Calculated properties

Calculations on Ce on In's site in wurtzite InN [P63mc] with r2SCAN yield a closest cerium–nitrogen distance, charge state +1 of 2.23 Å and a Ce dopant offset from the lattice site at q = +1 of 0.08 Å.